Simulation summary

CaCu2Al, (11-20) film, about 10 Å thick, with Sn for the outermost Al / rev-vdW-DF2 / E_vac − EF 4.18 eV
Pd2Au2Bi, (100) film, about 14 Å thick (on the ordered crystal's own axes), with Pt for the outermost Au / DFT-LDA / calculated E_gap 0.00 eV
(010) Ga5AlP4As2 surface in Cm, thickness t = 5.8 Å / DFT-LDA (remark: doubtful: it includes the strain energy of another functional's geometry) / specific surface energy 0.93 J/m^2
La5Pb3S in P6_3/mcm, substitutional bismuth impurity at the lead site, substitution level 1/12 / HSEsol / electronic DOS in a window of about ±0.4 eV centered on the Fermi energy 0.533 states/eV per atom